Computed values

[DFT (r2SCAN)] LiIn5S4Se4 (space group P-42m, #111), -1% [110] uniaxial strain: volume = 27 Å³ per atom
[DFT-PBEsol] HgZn4S2Se3 (space group R3m, #160), -0.8% (10-10) biaxial strain: volume = 22 Å³ per atom
[DFT-PBEsol] TiFe3In2 intermetallic (space group P4/mmm, #123): volume = 14 Å³ per atom
[PET-OMat-S (machine-learned potential)] Ga2AlP3 (gallium aluminum phosphide) (space group F222, #22): volume = 17 Å³ per atom
[rVV10] Rn (space group Im-3m, #229): volume = 60 Å³ per atom
[DFT (r2SCAN)] Cr2Ir intermetallic (space group Fd-3m, #227): volume = 12 Å³ per atom
[PET-MAD-S 1.6 (machine-learned potential)] MgIr2Si2 (magnesium iridium silicide) (space group Pmmn, #59): volume = 15 Å³ per atom
[DFT-PBEsol] BaSr2FeO5 (barium strontium iron oxide) (space group Immm, #71), AFM, alternating (001) planes: volume = 14 Å³ per atom
[PBEsol+D3] BaSr2CaS4 (barium strontium calcium sulfide) (space group Cmmm, #65): volume = 26 Å³ per atom
[DFT (r2SCAN)] CaFeNiSi2 (space group F222): volume = 15 Å³ per atom
[hybrid DFT (HSE06)] CoAl2SO8 (space group Cmmm, #65), -1.6% (001) biaxial strain: volume = 8 Å³ per atom
[EAM (force field)] Pt10NiPd intermetallic (space group P2/m, #10): volume = 15 Å³ per atom